Calculated properties

Q: What does RPBE//r²SCAN+rVV10 give for a rearranged model of F-containing a-HfO2 with HF adsorbed at an areal density of 6.7 nm⁻² (surface unit cell of 1.20 nm²) (remark: a rebuilt layer, which a real surface needn't reach; one patch of a glass that a learned potential made)?
A: The E_vac(modified) − E_vac(unmodified), each relative to the potential deep in the slab is -0.32 eV.

Task: estimate the rev-vdW-DF2//r²SCAN+rVV10 result for a reconstructed alpha-cristobalite SiO2(101) slab with NH2, 0.6 HCl per nm² adsorbed (surface unit cell of 1.63 nm²) (remark: the surface is metastable, as it has a lower form).
Answer: E_vac(modified) − E_vac(unmodified), each relative to the potential deep in the slab 0.99 eV

Task: estimate the r²SCAN+rVV10 result for Ge(111) with a full Cl monolayer, one per outermost Ge, plus 2.4 adsorbed O per nm² (surface unit cell of 1.25 nm²) (remark: a rebuilt layer, which a real surface needn't reach; this method missed its lab check on level shifts).
Answer: E_vac(modified) − E_vac(unmodified), each relative to the potential deep in the slab -0.06 eV

Task: estimate the HSE06//r²SCAN+rVV10 result for HF-treated TiO2 anatase (001) (bare before treatment, 1.6 HF/nm² adsorbed) (surface unit cell of 1.28 nm²) (remark: a rebuilt layer, which a real surface needn't reach; the starting surface has a lower form).
Answer: E_vac(modified) − E_vac(unmodified), each relative to the potential deep in the slab 0.90 eV

Q: What does HSE06//r²SCAN+rVV10 give for β-Si3N4(10-10) terminated by 4.5 NH2 and 4.5 NH per nm², after substitution of 1.5 NH2 per nm² by Cl (surface unit cell of 1.32 nm²)?
A: The E_vac(modified) − E_vac(unmodified), each relative to the potential deep in the slab is 0.61 eV.

Task: estimate the rev-vdW-DF2//r²SCAN+rVV10 result for (1-102)-oriented α-phase Al2O3 (initially adsorbate-free) with 2 F substituted per O removed, at 4.1 O removed per nm² (surface unit cell of 1.22 nm²) (remark: a rebuilt layer, which a real surface needn't reach).
Answer: E_vac(modified) − E_vac(unmodified), each relative to the potential deep in the slab 1.48 eV

Task: estimate the r²SCAN+rVV10 result for the clean InP(110) surface after uptake of 24.5 O atoms/nm² (surface unit cell of 1.47 nm²) (remark: a rebuilt layer, which a real surface needn't reach; this method missed its lab check on level shifts).
Answer: E_vac(modified) − E_vac(unmodified), each relative to the potential deep in the slab 1.62 eV

Q: What does HSE06//r²SCAN+rVV10 give for the clean GaAs(110) surface after uptake of 17.7 O atoms/nm² (surface unit cell of 1.35 nm²) (remark: a rebuilt layer, which a real surface needn't reach; r2SCAN+rVV10 missed its lab check on level shifts)?
A: The E_vac(modified) − E_vac(unmodified), each relative to the potential deep in the slab is 0.28 eV.

Q: What does r²SCAN+rVV10 give for the fluorinated rutile GeO2(110) surface (5.6 terminal and 5.6 bridging F per nm²) after adsorption of 0.9 HF per nm² (surface unit cell of 1.07 nm²) (remark: sensitive to the slab's thickness)?
A: The E_vac(modified) − E_vac(unmodified), each relative to the potential deep in the slab is 0.21 eV.

Task: estimate the rev-vdW-DF2//r²SCAN+rVV10 result for diamond(111), with one H on each top C atom, after replacing 18.3 H per nm² by F (surface unit cell of 0.88 nm²) (remark: r2SCAN+rVV10 missed its lab check on level shifts).
Answer: E_vac(modified) − E_vac(unmodified), each relative to the potential deep in the slab 4.51 eV

Q: What does RPBE//r²SCAN+rVV10 give for partially F-exchanged GaN(10-10) (2.0 OH per nm² replaced by F), originally with one OH on each top Ga and one H on each top N (surface unit cell of 0.99 nm²)?
A: The E_vac(modified) − E_vac(unmodified), each relative to the potential deep in the slab is 0.45 eV.

Task: estimate the rev-vdW-DF2//r²SCAN+rVV10 result for bare buckled-dimer Si(100), p(2×2) cell, following HBr adsorption to 6.8 × 10¹⁴ molecules cm⁻² (surface unit cell of 1.18 nm²) (remark: a rebuilt layer, which a real surface needn't reach; r2SCAN+rVV10 missed its lab check on level shifts).
Answer: E_vac(modified) − E_vac(unmodified), each relative to the potential deep in the slab 0.31 eV

Task: estimate the r²SCAN+rVV10 result for 4H-SiC(000-1), with one H on each top C atom, after adsorbing 4.1 H per nm² (0.98 nm² cell) (remark: a rebuilt layer, which a real surface needn't reach; on the hexagonally stacked one of this polytype's two terraces; this method missed its lab check on level shifts).
Answer: E_vac(modified) − E_vac(unmodified), each relative to the potential deep in the slab 0.46 eV

Q: What does r²SCAN+rVV10 give for a rearranged form of hydroxylated hexagonal La2O3(0001), with OH, after replacing 2.5 OH per nm² by Br (1.20 nm² cell) (remark: a rebuilt layer, which a real surface needn't reach)?
A: The E_vac(modified) − E_vac(unmodified), each relative to the potential deep in the slab is 1.29 eV.

Task: estimate the HSE06//r²SCAN+rVV10 result for the (001) surface of monoclinic WO3, bare at first, then loaded with 5.5 HF per nm² (surface unit cell of 1.08 nm²).
Answer: E_vac(modified) − E_vac(unmodified), each relative to the potential deep in the slab 0.05 eV